Calculated properties

Formula & Symmetry & Theory & Result \\
\hline
K2AgCu2Cl6 & C2/m, no. 12 & r2SCAN+rVV10 & nearest neighbours (Cu–Cl) 2.17 Å; nearest neighbours (Ag–Cl) 2.60 Å; nearest neighbours (K–Cl) 3.10 Å \\
C12H14CaN8 & P2_1/c, no. 14 & r2SCAN+rVV10 & elastic constant (C11) 27.6 GPa; elastic constant (C12) 13.2 GPa; elastic constant (C13) 7.3 GPa; elastic constant (C22) 23.7 GPa; elastic constant (C23) 14.8 GPa; elastic constant (C33) 30.1 GPa \\
HfNiPdZn & I-4m2 & DFT-r2SCAN & absorption of a small sphere in water (400 to 700 nm) 13 μm²/μm³; absorption of a small sphere in water (700 to 1350 nm) 4.2 μm²/μm³ \\
LaNi2AsP & P4/nmm, no. 129 & DFT-r2SCAN & interband ε2 (0.5 eV) 72; interband ε2 (0.75 eV) 41; interband ε2 (1 eV) 21; interband ε2 (1.25 eV) 19; interband ε2 (1.5 eV) 16; interband ε2 (2 eV) 14 \\